Computed values

With HISS, we obtain for Ni on Si's site in diamond cubic Si (Fd-3m) (net spin 0 μB at charge 0 and 1 μB at charge -1) (remark: the spin is unsure; other motions may carry the capture; the carrier changes its orbital on the way; such barriers missed their lab check, and real ones can be far lower) an activation barrier for capture of a hole at charge -1, Marcus model of 0.27 eV.
With DD-r2SCAN, we obtain for copper in an interstitial position in monoclinic hafnium dioxide (No. 14) (net spin 1 μB at charge +2 and 0 μB at charge +1) (remark: one vibration describes it poorly; other motions may carry the capture; the host also self-traps holes; such barriers missed their lab check, and real ones can be far lower) an activation barrier for capture of a hole at charge +1, Marcus model of 0.24 eV.
With HISS, we obtain for a cadmium atom occupying a silicon lattice site in beta-trisilicon tetranitride (net spin 1 μB at charge -1 and 0 μB at charge -2) (remark: such barriers missed their lab check, and real ones can be far lower) an activation barrier for capture of a hole at charge -2, Marcus model of 0.26 eV.
Calculations on a cobalt atom occupying a silicon lattice site in 4H-carborundum (on the hexagonal site of Si, net spin 0 μB at charge +1 and 1 μB at charge 0) with HSE (remark: a lower electronic state was found; such barriers missed their lab check, and real ones can be far lower) yield a non-radiative electron-capture barrier by Marcus theory, starting from charge state +1 of 2.02 eV, a classical barrier for hole capture at charge state 0 (configuration-coordinate diagram) of 0.08 eV and an activation barrier for capture of a hole at charge 0, Marcus model of 0.09 eV.